Compound  Symmetry  Method  B_0 [GPa]
W2MoSi6  Fmmm  MACE-MPA-0 (machine-learned potential)  288
CdHgZnS3  P3m1, trigonal  PBEsol  65